First-principles data

formula & symmetry & method & theoretical band gap [eV] \\
\hline
RbEuPO$_{4}$ & Pnma & HSE06 hybrid DFT & 3.6 \\
Np$_{2}$ONS & P3m1 & HSE06 hybrid DFT & 1.1 \\
RbNaFe2Cl8 & C2/m & HSE06 hybrid DFT & 3.7 \\
LiLa$_{4}$PdO$_{8}$ & Cmmm & HSE06 hybrid DFT & 1.2 \\
Sc6HfS8 & Fm-3m & HSE06 hybrid DFT & 0.0 \\
V$_{3}$WTe$_{7}$Se & R3m & r²SCAN+rVV10 & 0.0 \\
Sc$_{2}$Sn & P6$_{3}$/mmc & r2SCAN meta-GGA & 0.0 \\
C12H8N2O4Se & C2/c & HSE06 hybrid DFT & 2.4 \\